DFT results

monoclinic Ti-W compound Ti$_{2}$W$_{5}$ (space group C2/m) by DFT (PBEsol) → Debye temperature (elastic) 334.0 K
NbIr2Co (space group Ama2) by DFT (r2SCAN) → Debye temperature (elastic) 441.8 K